Within DFT-r2SCAN, Na5InS4 (space group Pmn21) is found to have a theoretical band-gap energy of 2.79 eV. Within r2SCAN+rVV10, AuAl5Po8 (space group P-42m) is found to have a theoretical band-gap energy of 0.34 eV.